crystal & symmetry & case & functional & remark & result & measured \\
\hline
nickel germanide (Ni$_3$Ge$_2$) & P2/c & As dopant on a Ge site (As$_\text{Ge}$) (6-fold site), 1 in 12 & r2SCAN meta-GGA & - & substitution energy 0.2 eV & - \\
intermetallic Ru$_2$CuAl$_6$ & C2/m & (100) facet, 12.5 Å film & GGA-PBEsol & - & density of states within about 0.2 eV of the Fermi level 0.374 states/eV per atom & - \\
intermetallic Hf$_2$Ni$_2$Zn$_3$ & C2/m & (100) facet, 4.1 Å film & GGA-PBEsol & - & surface energy 2.1 J/m² & - \\
Bi$_2$O$_{10}$Se$_3$ & C2/c & Pb dopant on a Bi site (Pb$_\text{Bi}$), 1 in 4 & WC & - & net spin moment of the cell 0.999 μB; largest spin moment on one atom 0.184 μB & - \\
molybdenum tungsten ruthenium germanide (MoWRu$_6$Ge$_8$) & R3 & - & r2SCAN meta-GGA & - & density 10.44 g/cm³; mean distance to the nearest neighbour 2.452 Å; lattice constant a 6.917 Å; lattice constant c 16.90 Å; mean distance from W to its 13 nearest neighbours 2.784 Å; mean distance from Mo to its 13 nearest neighbours 2.809 Å & - \\
CN$_4$NbTi$_4$ & R3m & neutral Nb vacancy (V$_\text{Nb}$), 40-atom cell, from the pure elements & HSE06 hybrid DFT & doubtful: it includes the strain energy of another functional's geometry & formation energy 1.3 eV & - \\
niobium tungsten palladium silicide (NbWPd$_2$Si$_2$) & P2$_1$/m & (010) facet, 5.5 Å film & GGA-PBEsol & - & work function 4.6 eV & - \\
intermetallic RhCu$_4$Al$_5$ & - & (110)-oriented film, about 9 Å thick ({310} on the underlying cubic axes), with Ag for the outermost Cu & r2SCAN meta-GGA & - & density of states within about 0.2 eV of the Fermi level 0.322 states/eV per atom & - \\
BaZn2GeSi & I4mm & neutral Zn-on-Si antisite, 25-atom cell & GGA-PBEsol & - & density of states within about 0.4 eV of the Fermi level 0.226 states/eV per atom & - \\
intermetallic Ti$_2$CrIr & Fm-3m & - & mBEEF & doubtful: it includes the strain energy of another functional's geometry & formation energy -0.6 eV per atom & - \\
barium niobium rhodium arsenide (BaNbRhAs$_2$) & I-4m2 & - & MS1 & - & density of states within about 0.2 eV of the Fermi level 0.751 states/eV per atom & - \\
intermetallic Sr$_3$RhIn$_3$Sn$_2$ & P31m & neutral Sn vacancy (V$_\text{Sn}$), 27-atom cell & r2SCAN meta-GGA & - & mean outward shift of the defect site's first shell of neighbours -0.022 Å; largest shift of a host atom 0.112 Å & - \\
sodium neptunium oxide (Na$_3$NpO$_4$) & Fmmm & F dopant on an O site (F$_\text{O}$) (site 2 of 3), 1 in 16 & r2SCAN meta-GGA & - & net spin moment of the cell 9 μB; largest spin moment on one atom 2.641 μB & - \\
magnesium sesquicarbide & C2/m & - & HSE06 hybrid DFT & - & computed smallest direct gap 3.123 eV & - \\
MgCu2SiS2TeSe & Cm & - & GGA-PBEsol & doubtful & static dielectric constant 11 & - \\
intermetallic V$_2$Ru & Cmcm & (001) facet, 6.3 Å film & GGA-PBEsol & - & computed band gap 0.0 eV & - \\
ordered Sr$_{1.5}$Ca$_{0.5}$Zn & - & (110)-oriented film, about 8 Å thick, with Cd for the outermost Ca & GGA-PBEsol & - & mean distance to the nearest neighbour 3.116 Å; height between the outermost atoms 5.698 Å; distance from a replaced site to the nearest atom of the rest of the film 2.774 Å & - \\
Hf2S3Se & P3m1 & As substituting for S (site 1 of 3), 1 in 12 & PET-OMat-S+D3(BJ) (machine-learned potential) & - & substitution energy 2.9 eV & - \\
intermetallic Pd$_2$Au$_2$Ag$_3$ & C2/m & (001) facet, 12.5 Å film & vdW-DF-C09 & - & density of states within about 0.2 eV of the Fermi level 0.281 states/eV per atom & - \\
zincblende magnesium selenide & - & - & HSE06 hybrid DFT & - & electron effective mass 0.20 electron masses & - \\
CrSb3Se4S4 & C2/m & - & DFT-LDA & - & magnetic moment 0.1 μB per atom & - \\
zinc telluride & C222 & - & r2SCAN meta-GGA & - & onset of strong absorption (10 per μm) 2.432 eV; reflectance at 589 nm 36.24 %; refractive index at 589 nm 4.018; extinction coefficient at 589 nm 0.158; refractive index at 193 nm 1.292; extinction coefficient at 193 nm 2.366 & ZnTe (cubic, point group -43m, F-43m): refractive index 2.93 (single crystal, at 690 nm) \\
Mg5CdSSe5 & P31m & - & r2SCAN meta-GGA & - & elastic Debye temperature 252.4 K & - \\
ScHf3Ir12 & P4/mmm & neutral He interstitial, 32-atom cell & r2SCAN+SOC & - & density of states within about 0.4 eV of the Fermi level 0.692 states/eV per atom & - \\